Calculations on nitrogen substituting for oxygen in amorphous indium gallium oxide with In:Ga = 1:2 (at an O position whose bonds to Ga were 1.88, 1.94, 2.03 and 2.07 Å long before the defect was created) with HISS (remark: a learned potential made the glass; not checked against measurements, and a related check on crystals missed; a single hole may be bound too weakly; one site in one model) yield a donor ionization energy (+/0) of 1.30 eV, a transition level ε(0/−) measured down from the CBM of 1.60 eV, a transition level ε(+/0) measured from the VBM of 2.70 eV and an acceptor ionization energy (0/−) of 2.41 eV.

With rev-vdW-DF2//r2SCAN+rVV10, we obtain for B2H6 on the bare p(2×2)-reconstructed Si(100) surface with buckled dimers (coverage 0.85 per nm², reacted: 1 of its B on 1 Si, 1 of its H on 1 Si, rearranged, and in the adsorbate 1 B-H bond opened) (remark: the same calculation in r2SCAN+rVV10 missed its lab check; other products may be lower) a reaction energy for chemisorption from the gas, with reaction at the surface (negative = exothermic) of -1.13 eV.

With r2SCAN+rVV10//rev-vdW-DF2, we obtain for the surface dissociation step CH3NCH2* + * → CH2NCH2* + H* on Hf/N-terminated HfN(100) (remark: the same calculation in rev-vdW-DF2 missed its lab check; the program warned about an electronic state) an activation barrier relative to the adsorbed reactant of 0.57 eV and a transition-state energy relative to the gas-phase reactant of -1.86 eV.

Calculations on the reconstructed hydroxylated (0001) surface of hexagonal La2O3 with 0.8 of its OH groups per nm² replaced by chlorine (1.20 nm² surface cell) with HSE06//r2SCAN+rVV10 yield a vacuum level offset between the modified and unmodified surfaces (modified minus unmodified), referenced to the bulk-like region of the slab of 0.26 eV.

Calculations on an inhibitor layer of butylsilane (bound by SiH3(nBu) → SiC4H10* + H2) on Ru (0001), bare (1.57 nm² supercell, coverage of 0.6 molecules/nm²) with r2SCAN+rVV10 (remark: some protons have moved) yield a ⟨d(Si–Ru)⟩ for bonds to the surface of 2.36 Å, an average Bader charge on each molecule's largest adsorbed fragment of 0.84 e and a change in cell dipole moment relative to the uninhibited surface, positive with the positive end outward of 0.44 e Å.

Calculations on RuO4 adsorbed on 4H-SiC(0001) with monolayer H termination of the top Si atoms (non-dissociative adsorption, θ = 1.02 nm⁻²) with r2SCAN+rVV10 (remark: at best metastable, as a reacted form is lower in r2SCAN+rVV10) yield a slab deformation energy of 0.00 eV, a deformation energy of the adsorbate of 0.00 eV, an interaction energy between the deformed adsorbate and the deformed surface of -0.28 eV, a nonlocal dispersion contribution to the adsorption energy of -0.20 eV, a ΔZPE of adsorption of 0.01 eV and a highest harmonic vibrational frequency of the adsorbate of 986 cm⁻¹.

With r2SCAN+rVV10, we obtain for Mg/Mo co-substituted wurtzite AlN with cation-site fractions of 37.5% Mg and 12.5% Mo (fully relaxed Al24Mg18Mo6N48 supercell, one special quasi-random structure) (remark: an electronic state is unsure) a crystal volume per cation-sublattice site of 23.08 Å3, a c/a axial ratio of 1.532 and a ū (cell-averaged internal parameter) of 0.4000.

With DFT (LDA), we obtain for anatase TiO2 with 2 Al for Ti and 2 interstitial Li in 8 formula units (lowest arrangement found, stress-free, space group P-4m2, the ideal anatase cell's axes a ≤ b) (remark: the same calculation in r2SCAN+rVV10 missed its lab check) a soft-mode frequency (E ∥ a) of 81 cm⁻¹, a soft-mode frequency along the b axis of 81 cm⁻¹, a soft-mode frequency along the c axis of 166 cm⁻¹, a relative contribution of the soft mode to the lattice dielectric constant along a of 0.22, a ratio of the soft-mode dielectric strength to the ionic permittivity along b of 0.22 and a soft-mode fraction of the ionic dielectric constant along c of 0.42.

Calculations on the gas-phase reaction Mo(NEtMe)5 → Mo(NHMe)(NEtMe)4 + C2H4 with r2SCAN-D4//PBE0-D3(BJ) (remark: not checked against measurements) yield an enthalpy of reaction at 298 K of 68.5 kJ/mol.

With DFT-PBEsol, we obtain for Cl atom adsorption on the (111) surface of copper (Cu) (Fm-3m) (stepped (557) face without reconstruction, close-packed A ledges with square microfacets, 12.4 Å terrace width, one Cl adatom per 7.6 Å of ledge, occupying an fcc hollow midway between ledges and binding 3 terrace Cu atoms) a height relative to the unrelaxed terrace of 1.80 Å and a shortest Cl-Cu interatomic distance of 2.33 Å.

Calculations on a freestanding 0.98-nm-diameter nanowire oriented along the [110] direction of titanium(III) nitride (TiN) (Fm-3m) (periodic Ti12N12 cell of 24 atoms, current parallel to the wire, at 300 K) with RPBE on rescaled r2SCAN geometries (remark: not checked against measurements; a lower magnetic state may have been missed; very sensitive to the Fermi level) yield a conductance in the ballistic limit of 3.61 G₀, a ballistic conductance per unit area of 0.361 ×10¹⁵ S/m², a ballistic G/A as a fraction of the bulk value of 0.293, a CRTA conductivity divided by the bulk value at identical τ of 0.125 and a proportion of the ballistic conductance G_bal in the spin channel with the higher transmission of 50 %.

Calculations on silicon atoms randomly occupying iridium lattice sites in iridium (Ir) (Fm-3m) (12.0 defects per 100 lattice sites) with r2SCAN on PBEsol geometries yield an approx. Ir share of PDOS(EF) of 100 % and an approx. Si share of PDOS(EF) of 0.0 %.

Calculations on Ga/Gd co-substituted wurtzite AlN with cation-site fractions of 12.5% Ga and 12.5% Gd (fully relaxed Al36Ga6Gd6N48 supercell, one special quasi-random structure) with DFT-HSE06 (remark: the same calculation in r2SCAN+rVV10 missed its lab check) yield an ordinary component of the high-frequency dielectric tensor, E ⊥ c of 4.69 and an ion-clamped dielectric constant parallel to c of 4.81.

Calculations on the vacancy-C pair (V_N–C_N) in β-trisilicon tetranitride (P6_3/m) (most stable geometry for each charge state) with DFT-r2SCAN (remark: not checked against measurements) yield a V_rel (q = +2, EF = VBM) of 9.0 Å3, an Ω_rel for q = +2 with EF at the conduction-band minimum of 13.6 Å3, a rate of change of the formation energy with equibiaxial tensile strain in (001), charge +2, Fermi level at the top of the valence band of -342 meV/%, a dE_f/dε for uniaxial stress ∥ [100] (ε > 0 in tension, q = +2, EF = E_VBM, min. over orientations) of -156 meV/% and a max. dE_f/dε over orientations (uniaxial stress ∥ [100], tensile ε > 0, q = +2, EF = E_VBM) of -64 meV/%.

With r2SCAN with semicore states, we obtain for a Zn atom (bonded to 4 O at 1.89 to 2.01 Å) in amorphous InZnO_x (In/Zn = 5/1) (quenched, defect-free, sample ID 2) (remark: such values missed their lab check; a learned potential made the glass) an electric quadrupole interaction constant C_Q(⁶⁷Zn) of -14.8 MHz.

Calculations on the As⁺ + H + 2e⁻ channel of gas-phase AsH electron ionization with CCSD(T)//ωB97X-D3(BJ) (remark: not checked against measurements; an atom's spin-orbit lowering may be too small) yield a 0 K thermochemical threshold energy of 12.48 eV.